[harmonic transition-state theory on optB88-vdW//rev-vdW-DF2] the reaction N(CH3)2* + O* → CH3NCH2* + OH* on W(110) (remark: the same calculation in rev-vdW-DF2 missed its lab check on barriers): log10 of the forward rate constant in s⁻¹ at 200 °C, per site at unit coverages = -1.3, log10 of the forward rate constant in s⁻¹ at 300 °C, per site at unit coverages = 1.1, log10 of the forward rate constant in s⁻¹ at 400 °C, per site at unit coverages = 2.8, log10 kb (s⁻¹ per site, unit coverages) at 300 °C = 5.1
[harmonic transition-state theory on rev-vdW-DF2] dissociation of adsorbed MoO2Br2 into adsorbed MoOBr2 and O on H-precovered Mo(110) (5.3 H atoms per nm²), A = 1.12 nm² (remark: this method missed its lab check on clean surfaces' barriers; it may split as it lands; the barrier may be too high, as the path starts above the reactants' lowest state; may be too fast, as any rise to the separated fragments isn't counted): log10 of the rate constant of the forward reaction in s⁻¹ at 200 °C = 6.2, log10 of the rate constant of the forward reaction in s⁻¹ at 300 °C = 7.4, log10 of the rate constant of the forward reaction in s⁻¹ at 400 °C = 8.2
[harmonic transition-state theory on RPBE//rev-vdW-DF2] CHCCCH2CHC(ads) → CHCCCHCHC(ads) + H(ads) on the Rh(211) surface: log10 of the rate constant of the forward reaction in s⁻¹ at 200 °C = 2.6, log10 of the rate constant of the forward reaction in s⁻¹ at 300 °C = 4.5, log10 of the rate constant of the forward reaction in s⁻¹ at 400 °C = 5.8, log10 kb (s⁻¹ per site, unit coverages) at 300 °C = 3.1
[harmonic transition-state theory on RPBE//rev-vdW-DF2] splitting of chemisorbed SiHF3 into adsorbed SiF3 and a hydrogen adatom on Si-terminated MoSi2(112) with the tetragonal structure: log10 of the rate constant of the forward reaction in s⁻¹ at 200 °C = 3.5, log10 of the rate constant of the forward reaction in s⁻¹ at 300 °C = 4.9, log10 of the rate constant of the forward reaction in s⁻¹ at 400 °C = 5.9, log10 kb (s⁻¹ per site, unit coverages) at 300 °C = -2.9, base-10 logarithm of the reactive sticking coefficient at 300 °C = -11.3
[harmonic transition-state theory on RPBE//rev-vdW-DF2] reaction Ni(acac)* → Ni(CH3C(O)CHC(CH2)O)* + H* on Si-terminated NiSi2(111), acac: acetylacetonate (remark: the barrier may be far too high, as the path may not begin at the reactant's lowest pose): log10 of the rate constant of the forward reaction in s⁻¹ at 200 °C = 1.6, log10 of the rate constant of the forward reaction in s⁻¹ at 300 °C = 3.6, log10 of the rate constant of the forward reaction in s⁻¹ at 400 °C = 5.1, log10 kb (s⁻¹ per site, unit coverages) at 300 °C = 3.2
[harmonic transition-state theory on RPBE//rev-vdW-DF2] decomposition of adsorbed TaH2 to adsorbed TaH and adsorbed H on the nitrogen-terminated (10-11) face of ε-TaN (remark: no saddle, as the path falls straight to the products): log10 of the rate constant of the forward reaction in s⁻¹ at 200 °C = 7.4, log10 of the rate constant of the forward reaction in s⁻¹ at 300 °C = 8.3, log10 of the rate constant of the forward reaction in s⁻¹ at 400 °C = 9.0, log10 kb (s⁻¹ per site, unit coverages) at 300 °C = 8.9
[harmonic transition-state theory on rev-vdW-DF2] surface reaction CH3C(O)2CHC(CH3)O(ads) → acac(ads) + O(ads) on Ir(211), acac: acetylacetonate (remark: this method missed its lab check on barriers): log10 of the rate constant of the forward reaction in s⁻¹ at 200 °C = 10.6, log10 of the rate constant of the forward reaction in s⁻¹ at 300 °C = 11.1, log10 of the rate constant of the forward reaction in s⁻¹ at 400 °C = 11.4, log10 kb (s⁻¹ per site, unit coverages) at 300 °C = -0.7
[harmonic transition-state theory on optB88-vdW//rev-vdW-DF2] reaction Ni(tmeda)(CH3)Cl* + H* → Ni(tmeda)Cl* + CH4* on Al/Ni-terminated NiAl(110), tmeda: tetramethylethylenediamine (remark: the same calculation in rev-vdW-DF2 missed its lab check on barriers; a bond is so stretched that an adsorbate may be little more than its pieces; a lower minimum lies just before the saddle): log10 of the forward rate constant in s⁻¹ at 200 °C, per site at unit coverages = 13.0, log10 of the forward rate constant in s⁻¹ at 300 °C, per site at unit coverages = 13.1, log10 of the forward rate constant in s⁻¹ at 400 °C, per site at unit coverages = 13.1
[harmonic transition-state theory on r2SCAN+rVV10//rev-vdW-DF2] HCO(ads) → CO(ads) + H(ads) on Si-terminated CoSi2(111) (remark: the same calculation in rev-vdW-DF2 missed its lab check on barriers): log10 of the rate constant of the forward reaction in s⁻¹ at 200 °C = 3.0, log10 of the rate constant of the forward reaction in s⁻¹ at 300 °C = 5.0, log10 of the rate constant of the forward reaction in s⁻¹ at 400 °C = 6.3, log10 kb (s⁻¹ per site, unit coverages) at 300 °C = -2.6
[harmonic transition-state theory on optB88-vdW//rev-vdW-DF2] reaction Mo((CH3)3CN)2(N(CH3)2)(NH2)* → Mo((CH3)3CN)2(HN(CH3)2)(NH)* on Mo/N-terminated β-Mo2N(001) (remark: the same calculation in rev-vdW-DF2 missed its lab check on barriers): log10 of the rate constant of the forward reaction in s⁻¹ at 200 °C = -6.1, log10 of the rate constant of the forward reaction in s⁻¹ at 300 °C = -2.5, log10 of the rate constant of the forward reaction in s⁻¹ at 400 °C = 0.0, log10 kb(300 °C) in s⁻¹, backward reaction = 9.8
[harmonic transition-state theory on rev-vdW-DF2] CH3C(O)NCH(ads) → CH3C(O)NC(ads) + H(ads) on the Ru(10-15) surface (remark: this method missed its lab check on barriers): log10 of the rate constant of the forward reaction in s⁻¹ at 200 °C = 10.1, log10 of the rate constant of the forward reaction in s⁻¹ at 300 °C = 10.7, log10 of the rate constant of the forward reaction in s⁻¹ at 400 °C = 11.1, log10 kb (s⁻¹ per site, unit coverages) at 300 °C = 5.5
[harmonic transition-state theory on optB88-vdW//rev-vdW-DF2] SiBr3I(ads) → SiBr3(ads) + I(ads) on Si-terminated Mo3Si(110) (remark: the same calculation in rev-vdW-DF2 missed its lab check on barriers; DFT didn't follow the whole path): log10 of the rate constant of the forward reaction in s⁻¹ at 200 °C = 12.3, log10 of the rate constant of the forward reaction in s⁻¹ at 300 °C = 12.3, log10 of the rate constant of the forward reaction in s⁻¹ at 400 °C = 12.3, log10 kb (s⁻¹ per site, unit coverages) at 300 °C = -1.9, base-10 logarithm of the reactive sticking coefficient at 300 °C = 0.0